Computed values

tetragonal Li₂BaSe₂ (space group I4/mmm, #139) by r2SCAN shifted to the HSE06 gap => refractive index n (λ → ∞) 2.24, high-frequency dielectric constant 5.02, index of refraction at 589 nm 2.36, birefringence Δn at long wavelengths 0.015, optical anisotropy Δn (589 nm) 0.022, threshold energy for direct absorption of 1 per micrometer 2.94 eV